Calculated properties

Calculations on a silver substitutional on gallium in ordered Ga0.25Al0.75P (P-43m, #215) (alloy with ordered site occupancies) with DFT-r2SCAN yield a r_min(Ag–P), charge state q = -1 of 2.47 Å, a displacement of Ag from the lattice site in charge state -1 of 0.01 Å, a r_min(Ag–P), charge state q = -2 of 2.47 Å and a displacement of Ag from the lattice site in charge state -2 of 0.01 Å. With DD-PBE0 on HSE06 geometries, we obtain for a pair made of a lanthanum substitutional on aluminum and a zirconium substitutional on aluminum in sapphire (aluminum(III) oxide) (charge +2, spin 1/2, about C1 symmetry, nucleus: La with 11 O at 2.13 to 3.07 Å, part of the defect, 4.13 Å from the atom with the most spin) a spin density integrated over the atom's Voronoi cell of 0.027 electrons. Calculations on S in place of one Al atom in the top plane of the Al-terminated NiAl(100) surface with BEEF-vdW on rescaled rev-vdW-DF2 geometries (remark: the same calculation in rev-vdW-DF2 missed its lab check on pure metals; metastable, as the impurity lies over 1 eV lower away from the site) yield a segregation energy relative to the equivalent site 5.7 Å below the surface (negative if this site is favored) of -2.45 eV. Calculations on an N atom (bonded to 5 Ta of the surface) of adsorbed atomic N on bare Ta(110) surface (adsorption density 0.81 nm⁻²) with r2SCAN ΔSCF on r2SCAN+rVV10 geometries (remark: not checked against measurements) yield a N 1s BE shift from N with 3 bonded H neighbors in NH3 vapor (WF of the adsorbate-free surface added) of -3.55 eV, a nitrogen 1s chemical shift (initial-state part, relative to nitrogen bonded to 3 H in NH3 vapour, after adding the work function of the surface without adsorbates) of 1.73 eV and a final-state (FS) term of the N 1s CLS (ref. N bound to 3 H in NH3 gas, adsorbate-free surface WF added) of -5.28 eV. With DFT-r2SCAN, we obtain for an O atom (bonded to 4 Zn; 3.73 Å from the defect) at an O vacancy holding one H (charge +1; as H on metal; the missing O was bonded to 2 Ga and 1 Zn; nearest metals Ga at 1.9 Å, Ga at 2.0 Å, Zn at 2.6 Å, Zn at 3.0 Å and Zn at 3.4 Å) in amorphous Ga-Zn mixed oxide with a molar Ga-to-Zn ratio of 1:5 (remark: such values missed their lab check; a learned potential made the glass; the sign means little, as η is near 1) an oxygen-17 quadrupolar coupling C_Q of 2.60 MHz and an asymmetry parameter of the nuclear quadrupole interaction of 0.93. Calculations on a Ga atom (bonded to 4 O; 2.86 Å from the defect) at interstitial H (charge +1; as a hydroxyl; nearest metals Zn at 2.4 Å, Zn at 2.6 Å, Zn at 2.8 Å, Ga at 2.9 Å and In at 3.0 Å) in amorphous In-Ga-Zn oxide (In:Ga:Zn = 1:1:2) with DFT-r2SCAN (remark: such values missed their lab check; a learned potential made the glass; includes a lasting rearrangement of the glass) yield a ⁷¹Ga quadrupole coupling constant (C_Q) of 15.1 MHz and an asymmetry parameter of the nuclear quadrupole interaction of 0.71. With LAK on r2SCAN geometries, we obtain for an O atom (bonded to 1 In and 2 Ga; 2.36 Å from the defect) at an O vacancy (charge +2; the missing O was bonded to 1 In and 2 Ga; nearest metals Ga at 1.7 Å, In at 2.4 Å, Ga at 2.9 Å, Ga at 3.0 Å and In at 3.4 Å) in amorphous In-Ga-Zn oxide (In:Ga:Zn = 3:2:1) (remark: such values missed their lab check; a learned potential made the glass; includes a lasting rearrangement of the glass) an oxygen-17 quadrupolar coupling C_Q of 4.56 MHz. Calculations on the etch step CCl4(g) → CCl3 (on 2 Ga) + Cl (on 1 Ga), where the CCl3 is held only through its Cl, with no bond from its C to the surface (CCl4 breaking its C-Cl bond) on unpassivated GaN(10-10) surface (0.99 nm² supercell) with transition-state theory on r2SCAN+rVV10 (remark: not checked against measurements; a structure isn't fully relaxed; the path was followed in a higher electronic state) yield a log10 of the elementary-step rate per free surface site in s⁻¹ from the gas at p = 1 Torr and T = 600 °C of 4.2, a log10 of the rate constant in s⁻¹ for reaction from the adsorbed state at 25 °C of 6.1, a log10 of the rate constant in s⁻¹ for reaction from the adsorbed state at 250 °C of 9.0 and a log10 of the rate constant in s⁻¹ for reaction from the adsorbed state at 600 °C of 10.5. With PBE0-D3(BJ) on r2SCAN+rVV10 geometries, we obtain for the reaction Te-O + NH3 → Te-NH2 + H-O of one molecule with one Te-O bond in amorphous TeO2 (mean over 3 typical bonds) (remark: barely checked against measurements; a learned potential made the glass; probably about 0.2 eV too low, to judge by coupled cluster on molecules; many such bonds gave no path; at some sites the attacked bond doesn't fully break; at some sites a higher saddle may lie on the way) an E(TS) − E(free molecule) − E(empty glass) of 1.53 eV. With r2SCAN ΔSCF on r2SCAN+rVV10 geometries, we obtain for a C atom (bonded to 3 H and N; C-N 1.44 Å; one of 2 alike) of intact adsorbed Ti(NMe2)4 on clean RuAl(110) slab (adsorption density 1.00 nm⁻²) (remark: not checked against measurements) a core-level C 1s binding-energy shift (relative to C bonded to 3 H and N in gaseous Ti(NMe2)4, a mean over 8 such atoms, after adding the adsorbate-free surface's work function) of -0.63 eV, an initial-state part of the C 1s shift (relative to C bonded to 3 H and N in gaseous Ti(NMe2)4, a mean over 8 such atoms, after adding the adsorbate-free surface's work function) of 1.89 eV and a final-state (screening) part of the C 1s shift (relative to C bonded to 3 H and N in gaseous Ti(NMe2)4, a mean over 8 such atoms, after adding the adsorbate-free surface's work function) of -2.52 eV. With r2SCAN+rVV10, we obtain for the reaction O-H* + Co(acac)2 → O-Co(acac)* + Hacac (first ligand exchange) on α-cristobalite SiO2(101) with single silanols (one OH per surface Si) at 4.9 per nm² (surface cell area 1.63 nm²) (remark: a structure isn't fully relaxed) a ZPE(TS) − ZPE(separated reactants) of -0.05 eV, a zero-point vibrational contribution to ΔE_ads in the pre-reaction state of 0.01 eV and a ΔZPE of reaction (separated reactants → separated products) of 0.01 eV. With HSE06 at r2SCAN's lattice, we obtain for a pair made of a chlorine substitutional on sulfur and hydrogen in an interstitial position in zinc blende ZnS (F-43m, #216) (charge 0, C2v symmetry, local vibrational mode: the 2nd highest of 4, a bend or wag of H across its bonds to Zn and Zn) a harmonic frequency calculated in the 64-atom host supercell with one k-point of 866 cm-1. With LC-ωPBE-D3(BJ)/SMD//B3LYP-D4 with no outer waters, we obtain for the aqueous conversion of [Ti(C2H3O3)(OH)(H2O)4]²⁺ (octahedral, singlet, ligand bound by 1 alcohol O, protonated at carboxyl O) to [Ti(C2H3O3)(OH)(H2O)3]²⁺ (octahedral, singlet, ligand bound by 1 alcohol O and 1 carboxyl O, protonated at carboxyl O) (balanced by liquid water; ligand, in any protonation state: glycolate) (remark: not checked against measurements) a Gibbs energy change under standard-state conditions at 25 °C of -2.3 kJ/mol. With HISS, we obtain for O vacancy with 2 added H atoms near the amorphous La2O3/amorphous SiO2 interface (z = 0.5 Å into amorphous La2O3, with z = 0 at interface 1) (remark: one site in one model; not checked against measurements) an E_b relative to 2 free H atoms (positive if bound), at fixed charge q = +1 of 5.35 eV. Calculations on a Zn atom (bonded to 4 O at 1.92 to 2.08 Å) in amorphous Ga-Zn mixed oxide with a molar Ga-to-Zn ratio of 1:1 (sample 4, generated by quenching, no defect introduced) with DFT-r2SCAN (remark: such values missed their lab check; a learned potential made the glass) yield a ⁶⁷Zn quadrupole coupling constant (C_Q) of 23.3 MHz and an asymmetry parameter of the nuclear quadrupole interaction of 0.55. With DFT-PBEsol, we obtain for the band of the umbrella of CH3 bonded to N (mixed with the antisymmetric deformation of CH3 bonded to N; 6 modes per cell) at the reacting site after the step Ge-H* + Hf(NMe2)4 → Ge-Hf(NMe2)3* + HNMe2 on (111) face of germanium with one hydrogen atom chemisorbed on each outermost atom (1.2 nm² supercell) (remark: the product may have lower forms) an intensity-weighted centroid of the harmonic frequencies of 1380 cm-1. With B2GP-PLYP-D3(BJ)//ωB97X-D3(BJ), we obtain for the gas-phase dissociative ionization e⁻ + W(CO)4(NCMe) → W(CO)3(NCMe) + CO⁺ + 2 e⁻ (NCMe: acetonitrile) (remark: not checked against measurements) a thermodynamic threshold energy at 0 K of 15.89 eV. With ωB97M-V/SMD//B3LYP-D4 with no outer waters, we obtain for aqueous [Cu(NO3)3(H2O)2]⁻ (square pyramidal, doublet, ligand bound by 3 O; ligand, in any protonation state: nitrate) a Cu IAO atomic charge of 1.42 e, an average charge of one NO3 ligand from intrinsic atomic orbital analysis of -0.83 e, an IAO group charge averaged over the water ligands of 0.03 e, a highest IAO charge on any H atom of 0.426 e and an integrated spin density on Cu of 0.77. Calculations on an O atom (bonded to 1 In and 2 Ga at 1.91 to 2.11 Å) in amorphous oxide with a metal composition of In:Ga:Zn = 2:3:1 (sample 8, generated by quenching, no defect introduced) with DFT-r2SCAN (remark: such values missed their lab check; a learned potential made the glass) yield an oxygen-17 quadrupolar coupling C_Q of 4.89 MHz and an asymmetry parameter of the nuclear quadrupole interaction of 0.21. Calculations on the band of the up-and-down vibration of H bonded to three Ru (one mode per cell) at the reacting site after the step Pt(MeCp)Me3 → C9H15Pt* + H* (Pt(MeCp)Me3 dissociates at a C-H bond of the ring's methyl) on Ru(0001) surface with a (2×2) overlayer of O in hcp hollows at 0.25 ML coverage (1.0 nm² supercell) with r2SCAN+rVV10 (remark: not checked against measurements; the product may have lower forms) yield an IR intensity per cell with the field normal to the surface of 0.0 km/mol. With DFT-HSE06, we obtain for vacant N site near the boundary between Si3N4 and GaN(1-100) (1.6 Å from the interface 2 plane, in GaN, coordinated to 4 Ga) (remark: one site in one model; this method missed its lab check) a 0/-1 CTL referenced to the VBM of amorphous Si3N4 of 1.92 eV and a (0/-1) charge transition level below the CBM of amorphous Si3N4 of 2.52 eV. With r2SCAN+rVV10, we obtain for zinc blende AlN with Sr on 12.5% of the cation sites and Sn on 12.5% of the cation sites (stress-free, one quasi-random Al36Sr6Sn6N48 cell) a V per cation of 23.92 Å³. With PBEsol on HSE06 geometries, we obtain for Al on Zr's site next to Y on Hf's site in HfZrO4 (Pc) (polar orthorhombic phase, Hf and Zr in alternate (001) planes, charge -1, spin 1/2, about C1 symmetry) (remark: this charge is never the stable one) a total spin population on the Al atoms of -0.01 electrons, a total spin population on the Hf atoms of -0.01 electrons, a total spin population on the O atoms of 1.02 electrons, a total spin population on the Y atoms of 0.00 electrons and a total spin population on the Zr atoms of -0.01 electrons. With HISS, we obtain for a missing silicon atom in zircon-type ZrSiO4 (total magnetization (μB): 0 for q = -2, 1 for q = -3, metastable minimum for q = -3) (remark: one charge is never the lowest (negative U)) a ΔQ in the one-dimensional configuration coordinate diagram (-2/-3) of 2.30 amu^½ Å and a largest single-atom relaxation between charge states -2 and -3 of 0.15 Å.